Bi1 Br1 Ca1 S2 (space group C2/m) / r²SCAN / formation energy -1.44 eV per atom